Calculated properties

triclinic C₁₁H₁₉ClNNbOSi (space group No. 2)
functional: r²SCAN+rVV10
volume: 9.9 Å³/atom

trigonal CsF₆O₆Sc₃Se₂ (space group No. 164)
functional: DFT (r2SCAN)
volume: 16.6 Å³/atom

Nb6IrGa (space group Pm-3)
functional: DFT (r2SCAN)
volume: 17.1 Å³/atom

monoclinic Al₂BrClSe₂ (space group No. 8)
functional: r²SCAN+rVV10
volume: 27.1 Å³/atom

tetragonal H₅K₃Mn (space group No. 140)
functional: DFT (r2SCAN)
volume: 18.3 Å³/atom

Sc4Rh (space group I4/m)
functional: DFT (r2SCAN)
volume: 21.6 Å³/atom

monoclinic GeNi₂Zr₂ (space group No. 15)
functional: DFT (r2SCAN)
volume: 15.8 Å³/atom

tetragonal Ba₃Br₂F₄ (space group No. 139)
functional: DFT (r2SCAN)
volume: 23.6 Å³/atom

orthorhombic NiRb₂S₄W (space group No. 70)
functional: r²SCAN+rVV10
volume: 25.9 Å³/atom

monoclinic At₅BrTl₆ (space group No. 12)
functional: r²SCAN+rVV10
volume: 42.5 Å³/atom

Ir5In6 (space group Immm)
functional: DFT (r2SCAN)
volume: 17.9 Å³/atom

KNaRuO4 (space group P21/m)
functional: DFT (r2SCAN)
volume: 17.1 Å³/atom